Computed values

Compound	Case	Theory	Remark	Result
amorphous oxide of Ga and Zn in the atomic ratio 5:1	O atom (bonded to 3 Ga; 3.16 Å from the defect) (the lower in shift of 2 such) at interstitial H (charge +1; as a hydroxyl; nearest metals Ga at 2.5 Å, Ga at 2.5 Å, Zn at 2.6 Å, Zn at 2.9 Å and Ga at 3.1 Å)	r2SCAN meta-GGA	not checked against measurements; a learned potential made the glass; without the cell's charged background, about 0.2 eV higher per unit of positive charge; with the core hole its sign may differ	initial-state O 1s core-level shift (CLS) from the mean O binding energy in the defect-free film -0.34 eV; defect-induced initial-state shift in the O 1s binding energy of the same atom 0.17 eV
NH3(ads) layer on TiSi(210) (Si-term., b < c < a)	A = 0.97 nm²	harmonic free energies on rev-vdW-DF2	not checked against measurements; rough, and ignores reactions	θ_eq at 200 °C and 10 Pa NH3 1.0 per nm²; θ_eq at 300 °C and 10 Pa NH3 0.0 per nm²; θ_eq at 400 °C and 10 Pa NH3 0.0 per nm²
an isolated pair of neutral Cu and Pb atoms	lowest electronic state found, head-on collision, by centre-of-mass energy	scalar-relativistic Hartree-Fock	not checked against measurements; lacks spin-orbit coupling, which matters here	distance of closest approach at 1 eV 2.118 angstrom; distance of closest approach at 3 eV 1.927 angstrom; distance of closest approach at 10 eV 1.669 angstrom; distance of closest approach at 30 eV 1.421 angstrom; distance of closest approach at 100 eV 1.154 angstrom; distance of closest approach at 300 eV 0.912 angstrom
bare tungsten(110)	reaction Hf(OtBu)4 → C16H35HfO4* + H* (by C-H scission; Hf(OtBu)4 = tetrakis(tert-butoxo)hafnium) at a full inhibitor layer of pyridine (bound by pyridine → C5H4N* + ½ H2; 4.7 per nm²), less one molecule per cell,, 1.48 nm² surface unit cell, gas-phase pressure of 10 Pa	transition-state theory on r2SCAN+rVV10	not checked against measurements; the inhibitors move aside, over an unknown barrier; with estimated vibrations	Arrhenius activation energy of the reaction from the adsorbed state at 250 °C 1.16 eV; log10 of the prefactor of the reaction from the adsorbed state in s⁻¹ at 250 °C 9.7; base-10 logarithm of the unimolecular rate constant from the adsorbed state in s⁻¹ at 250 °C -1.5; log k_b (base 10, backward reaction, s⁻¹) at 250 °C 10.2; log10 of the reaction probability per surface collision at 250 °C -9.9
the gas-phase reaction Ru(C2H5)Cp(CO)2 + C6H5OH → Ru(OC6H5)(C2H5)(CO)2 + CpH	second reactant: a molecular model of a phenolic hydroxyl; surface modeled: an oxidised carbon mask, or a resist	transition-state theory with Eckart tunneling on PBE0-D3(BJ)//ωB97X-D3(BJ)	not checked against measurements; part of the path wasn't followed, so the barrier may be higher	decadic logarithm of the reaction rate constant in cm³ per molecule per second at 100 °C in the high-pressure limit -30.5; decadic logarithm of the reaction rate constant in cm³ per molecule per second at 200 °C in the high-pressure limit -27.4; decadic logarithm of the reaction rate constant in cm³ per molecule per second at 300 °C in the high-pressure limit -25.4; decadic logarithm of the reaction rate constant in cm³ per molecule per second at 400 °C in the high-pressure limit -24.0
gaseous HfCl3(OEt)	name: trichloro(ethoxo)hafnium	binary-encounter-Bethe (BEB) theory on Hartree-Fock orbitals with an ωB97M-V threshold	not checked against measurements; Hartree-Fock's electronic state may differ from DFT's	total electron-impact ionization cross section Q_ion(100 eV) 18.8 Å²; total electron-impact ionization cross section Q_ion(200 eV) 15.0 Å²; total electron-impact ionization cross section Q_ion(500 eV) 8.78 Å²; total electron-impact ionization cross section Q_ion(1000 eV) 5.32 Å²
the reaction Ir(C2H4)2(Cp)* + O* → Ir(C2H4)2* + cyclo[CH(O)CHCHCHCH]* on Ir(111)	-	optB88-vdW//rev-vdW-DF2	this method puts whole depositions too far uphill	reaction energy relative to isolated adsorbed species, without coadsorbate interactions -2.18 eV
the reaction Ru(EtCp)* + O* → Ru* + cyclo[C(CH2CH3)(O)CHCHCHCH]* on Ru(10-15)	-	harmonic transition-state theory on rev-vdW-DF2	this method missed its lab check on barriers; the saddle is only one stage's, and another may be higher; the barrier may be far too high, as the path may not begin at the reactant's lowest pose; DFT didn't follow the whole path	log10(k_f/s⁻¹) at 200 °C, per site at unit coverages -15.7; log10(k_f/s⁻¹) at 300 °C, per site at unit coverages -10.7; log10(k_f/s⁻¹) at 400 °C, per site at unit coverages -7.2; log10 of the reverse rate constant in s⁻¹ at 300 °C, per site at unit coverages 5.7